Calculated properties

formula  symmetry  case  functional  remark  result  experimental value
LiBeCl3  Cmc21  -  PBE  -  magnetic moment 0.00 Bohr magnetons per atom  -
tetragonal MnFe₂Si₂  P4/m  -  PBE  -  density ρ 6.93 g/cm3; energy relative to competing phases 49 meV atom⁻¹; cohesive energy 4.97 eV per atom; total DOS at the Fermi energy 0.30 per eV per atom  -
monoclinic CaNi₂CoO₆  C2/m  -  r2SCAN  -  density ρ 4.64 g/cm3; energy relative to competing phases -20 meV atom⁻¹; cohesive energy 4.92 eV per atom  -
monoclinic Ag₃CoF₆  P2₁/c  -  r2SCAN+U  -  highest magnetic moment on any atom 3.08 μ_B; saturation magnetization 0.00 T; energetic preference for ferromagnetism over the lowest-lying alternative ordering -3.7 meV per magnetic atom  -
triclinic Cs₃NiO₂(O₂)₂  P-1  -  r2SCAN+U  -  density ρ 3.95 g/cm3; energy relative to competing phases 12 meV atom⁻¹  -
orthorhombic Tl₃ZnBr₅  Pnma  -  r2SCAN+rVV10  -  heat of formation -0.98 eV per atom  -
trigonal TiNb₂MoC₄  P3m1  -  r2SCAN  -  magnetic moment 0.00 Bohr magnetons per atom  -
cubic Zr₆Co₂₂Al  Fm-3m  -  r2SCAN  -  density ρ 8.13 g/cm3; energy relative to competing phases 16 meV atom⁻¹; cohesive energy 5.10 eV per atom; total DOS at the Fermi energy 0.87 per eV per atom  -
tetragonal Mg₂CoRh₅B₂  P4/mbm  -  r2SCAN  -  magnetic moment 0.32 Bohr magnetons per atom  -
Be2FeO3  Cm  -  r2SCAN  -  magnetic moment 0.00 Bohr magnetons per atom  -
Li3Fe2O5  C2/m  -  r2SCAN  -  heat of formation -1.87 eV per atom  -
half-Heusler TiCoSb  F-43m  -  DD-r2SCANH with spin-orbit coupling  -  computed band gap E_g 1.40 eV  -
LiNiO2  C2/c  -  r2SCAN+U  -  mean atomic volume 8.3 Å³ per atom  -
CrTiV3N5  Imm2  -  PBE  -  mean atomic volume 8.7 Å³ per atom  -
Ce3Ga11  Immm  -  PBE  -  magnetic moment 0.19 Bohr magnetons per atom  -
tetragonal CsTl₄F₅  I4/mmm  -  PBE  -  heat of formation -1.88 eV per atom  -
orthorhombic NaFe₃O₅  Pnnm  -  r2SCAN+U  -  heat of formation -1.73 eV per atom  -
PH3BrCl3  P1  no spin  r2SCAN+D4  -  density ρ 2.32 g/cm3  -
rhombohedral Pb₂ZnTeO₆  R3  -  r2SCANh  -  computed smallest valence-to-conduction band separation at the same k-point 3.34 eV; density ρ 9.07 g/cm3; energy relative to competing phases 32 meV atom⁻¹  -
hexagonal HfPdGa  P-62m  -  r2SCAN  -  bulk modulus B 158 GPa  -
trigonal TlBiCdTe₃  P-3m1  -  r2SCAN+rVV10  -  heat of formation -0.37 eV per atom  -
rhombohedral ordered In₀.₅Ga₀.₅Te  R3m  -  DD-r2SCANH with spin-orbit coupling  -  smallest vertical gap relative to the band gap E_g, both from DD-r2SCANH 0.00 eV  -
CsFeO2  Pna21  -  r2SCAN+U+rVV10  -  density ρ 4.95 g/cm3  -
orthorhombic ordered CuNI₀.₅Cl₀.₅  Pmn2₁  -  r2SCAN  -  electronic part of the relative permittivity at the r²SCAN level 4.02  -
orthorhombic CsFe₂Se₃  Cmcm  -  r2SCAN+rVV10  -  mean atomic volume 27.5 Å³ per atom  -
cubic Tl₃FeO₆  Ia-3  -  r2SCAN  -  highest magnetic moment on any atom 3.92 μ_B; saturation magnetization 0.00 T; energetic preference for ferromagnetism over the lowest-lying alternative ordering -49 meV per magnetic atom  -
scheelite LuNbO4  I41/a  -  r2SCAN  -  computed band gap E_g 4.22 eV  -
tetragonal Na₂HgMoF₄  I4/m  transition: Néel  r2SCAN+U linear response  -  mean-field T_N from linear-response exchange constants 357 K; linear-response Curie–Weiss temperature Θ_CW -345 K; energy width of the spin-wave dispersion from a linear-response (LR) calculation 52 meV; magnon velocity from linear response 48.9 km s⁻¹  -
rhombohedral Tl₃PS₄  R3m  -  r2SCAN  the crystal is unstable  exothermicity of the O₂ uptake reaction 4.88 eV per molecule  -
monoclinic Cs₂Ti₂As₂O  C2/m  -  r2SCAN  -  heat of formation -1.35 eV per atom  -
alpha-MoSi₂(103)  -  -  r2SCAN  -  vacuum work function 4.59 eV  MoSi2 (I4/mmm): work function 4.73 eV
monoclinic Pb₇S₂Br₁₀  Pm  spin-restricted  PBE  -  mean atomic volume 34.7 Å³ per atom  -